We ran HISS on Nb2Rh (Fmmm) and found that its compression modulus is 224 GPa. We ran PET-OMat-S (machine-learned potential) on MoRu12 (Im-3) and found that its compression modulus is 269 GPa. When NaO4Se (P-1) is calculated with MACE-MPA-0 (machine-learned potential), the compression modulus is 28 GPa. We ran PET-OMat-S+D3(BJ) (machine-learned potential) on HSbSe2 (C2/m) and found that its compression modulus is 20 GPa.